Calculated properties

PET-OMAD-S (machine-learned potential) predicts that Li4SnSiS6 (space group P1, #1) (+1.5% uniaxial deformation along [100]) has an average volume per atom of 20.5 Å^3/atom.